Calculated properties

| formula | symmetry | case | functional | remark | result |
|---|---|---|---|---|---|
| Ni2Al3 | P-3m1 | interstitial Co | PBEsol + defect scattering theory | not checked against measurements; it's magnetic in only some functionals | residual resistivity in the dilute limit (averaged over directions) 14.2 μΩ cm per at.% |
| OsSi | Pm$\bar{3}$m | off-center O on the Os site | RPBE + defect scattering theory | not checked against measurements; may not be converged with the cell's size; spin-orbit coupling would change it | residual resistivity in the dilute limit 10.4 μΩ cm per at.% |
| W | Im$\bar{3}$m | substitutional Ti | RPBE + defect scattering theory | spin-orbit coupling would change it | residual resistivity in the dilute limit 1.15 μΩ cm per at.% |
| CoSi$_2$ | Fm$\bar{3}$m | Si-site Ru | LAK + defect scattering theory | not checked against measurements | residual resistivity in the dilute limit 22.7 μΩ cm per at.% |
| Nb | Im-3m | interstitial S | LAK + defect scattering theory | - | residual resistivity in the dilute limit 8.70 μΩ cm per at.% |
| MoSi$_2$ | I4/mmm | F in an interstitial position | RPBE + defect scattering theory | not checked against measurements; only the initial slope, as a whole at.% may add far less; may not be converged with the cell's size | residual resistivity in the dilute limit (averaged over directions) 27.5 μΩ cm per at.% |
| PdSi | Pnma | C in an interstitial position | PBEsol + defect scattering theory | not checked against measurements | residual resistivity in the dilute limit (averaged over directions) 29.2 μΩ cm per at.% |
| Al2Sc | Fd-3m | Al on Sc's site | LAK + defect scattering theory | not checked against measurements | residual resistivity in the dilute limit 16.9 μΩ cm per at.% |
| Mo | Im$\bar{3}$m | substitutional Cr | r²SCAN + defect scattering theory | - | residual resistivity in the dilute limit 0.174 μΩ cm per at.% |
| NiSi2 | Fm-3m | Ge on Ni's site | RPBE + defect scattering theory | not checked against measurements; the real crystal may never be dilute in its defects | residual resistivity in the dilute limit 12.3 μΩ cm per at.% |
| Al | Fm$\bar{3}$m | substitutional Cr | r²SCAN + defect scattering theory | it's magnetic in only some functionals | residual resistivity in the dilute limit 4.11 μΩ cm per at.% |
| HfSi2 | Cmcm | Cl on Si's site, the 4c Si site whose nearest neighbor is Si at 2.58 Å | PBEsol + defect scattering theory | not checked against measurements | residual resistivity in the dilute limit (averaged over directions) 41.5 μΩ cm per at.% |
| PdAl | P2$_1$3 | off-center N on the Pd site | r²SCAN + defect scattering theory | not checked against measurements; a host atom left its site as it relaxed | residual resistivity in the dilute limit 63.2 μΩ cm per at.% |
| CuAl2 | I4/mcm | Rh on Al's site | LAK + defect scattering theory | not checked against measurements | residual resistivity in the dilute limit (averaged over directions) 12.5 μΩ cm per at.% |
| TiSi$_2$ | Fddd | Ti self-interstitial, cell axes in order of increasing length a, b, c | LAK + defect scattering theory | not checked against measurements; a host atom left its site as it relaxed | residual resistivity in the dilute limit (averaged over directions) 23.4 μΩ cm per at.% |
| Ir | Fm$\bar{3}$m | Cl in an interstitial position | PBEsol + defect scattering theory | - | residual resistivity in the dilute limit 5.47 μΩ cm per at.% |